ZrO2:Ce (Pca2₁, Ce on 6.25% of cation sites), (111) film at -1% biaxial strain, one quasi-random Zr30Ce2O64 cell | GGA-PBEsol (remark: not checked against measurements) | orientationally averaged static dielectric constant, clamped cell: 27.1 | ε_⊥ (static, normal to the film plane, fixed strain): 27.9 | direction-averaged optical permittivity: 5.68 | static dielectric constant for E ∥ a (long axis), clamped cell: 23.1 | ε_22(0), electronic plus ionic, at fixed strain: 29.0 | κ along the polar axis c (static, fixed strain): 29.2
anatase TiO2 with 2 P for Ti and 2 N for O in 8 formula units, lowest arrangement found, stress-free, space group P21, the ideal anatase cell's axes a ≤ b, single domain at 0 K and fixed strain | GGA-PBEsol (remark: the same calculation in r2SCAN+rVV10 missed its lab check) | average static dielectric constant: 24.3 | ε_a(0): 28.3 | static dielectric tensor component ε_bb: 28.3 | static ε_r along c: 16.4
monoclinic (P21/c) HfO2 with Ta on 12.5% of the cation sites and N on 6.25% of the anion sites, stress-free, one quasi-random Hf28Ta4O60N4 cell | LDA | orientationally averaged static dielectric constant, clamped cell: 18.9 | lowest principal clamped static permittivity ε^S: 15.2 | middle eigenvalue of the static dielectric tensor at fixed strain: 20.4 | maximum principal static dielectric constant, strain-clamped: 21.0
ZrO2:Te (Pca2₁, Te on 3.12% of cation sites), stress-free, one quasi-random Zr31TeO64 cell | r2SCAN+rVV10 | orientationally averaged static dielectric constant, clamped cell: 25.6 | static dielectric constant for E ∥ a (long axis), clamped cell: 22.8 | ε_22(0), electronic plus ionic, at fixed strain: 27.6 | κ along the polar axis c (static, fixed strain): 26.6